Calculated properties

Within the relaxation of a second structure type (r2SCAN), α-SrBr₂ is found to have a change in DFT band gap on going to the rutile structure of 0.00 eV and a volume change on transformation to the rutile structure of 20.6 %.